Formula; Space group; System; Method; Result; experimental value
antifluorite Na₂Se(110) slab; -; 4.8 Å film; HSE06@PBE; CBM depth below vacuum 2.07 eV; -
indium copper oxide (InCu₃O₂); R3̄m; (0001) surface plane, 6.5 Å film; DFT (PBE); valence band maximum below the vacuum level 4.67 eV; -
SnGe5N8; Pm; -; DFT (PBEsol); B0 144 GPa; -
zircon-type HfSiO₄; -; -; r²SCANh; calculated bandgap energy 7.12 eV; HfSiO4 (amorphous): band gap 6.0 eV
MnFeGaAs; P21; (001) surface, 14.0 Å film; SevenNet-0 (machine-learned potential); surface energy γ 0.89 J m-2; -
Co2NiSi6; P-3m1; As substituting for Si (next to 1 Co and 3 Ni), 4.17% As; optB88-vdW; average DOS within approximately ±0.4 eV of the Fermi level 0.251 states/eV per atom; -
BiSbSe₂Te; R3m; free-standing 2D crystal, 3 layers; PBE+D3(BJ); cleaving energy 0.45 J m-2; -
HfMoCN; P3m1; -; MACE-MPA-0 (machine-learned potential); lowest optical phonon frequency at Γ (imaginary shown as negative) 115.0 cm⁻¹; -
ordered Hf₀.₅Ti₀.₅GeSi; F222; -; DFT (r2SCAN); average DOS within approximately ±0.4 eV of the Fermi level 0.314 states/eV per atom; -
tantalum vanadium carbide (TaVC); P3m1; N on the C site (N_C), 1 in 9; DFT (PBE); "unit cell dimension a 3.023 Å; c lattice constant 4.732 Å; average distance from the dopant site to its 6 nearest neighbors 2.112 Å; relative change in volume per atom -0.415 %"; -
ordered ZnS₀.₅Te₀.₅; P4̄m2; neutral Zn monovacancy (V_Zn), 32-atom cell; DFT (PBE); "average outward relaxation of the first-neighbor shell around the defect -0.108 Å; displacement d_max of the most displaced host atom 0.309 Å"; -
manganese hafnium oxide (MnHfO₃); R3c; Au on the Mn site (Au_Mn), 1 in 8; DFT (LDA); "total spin magnetic moment of the cell 4 Bohr magnetons; max. atomic spin moment ms 3.751 Bohr magnetons"; -
ordered Sn₀.₂₅Si₀.₂₅Ge₀.₅; Cm; -; DFT (LDA); formation energy 0.05 eV per atom; -
Ge₂As₂O; Cmc2₁; -; PBE+D3; formation energy -0.35 eV per atom; -
lithium copper sulfide (LiCuS); P4₂/mmc; (101) surface plane, 6.4 Å film; PBE+D3; CBM depth below vacuum 2.33 eV; -
TiAl₃ intermetallic; C2/m; Ta on the Ti site (Ta_Ti), 1 in 8; DFT (PBE); "unit cell dimension a 5.510 Å; unit cell dimension b 5.510 Å; c lattice constant 8.793 Å; average distance from the dopant site to its 12 nearest neighbors 2.835 Å; relative change in volume per atom 0.087 %"; -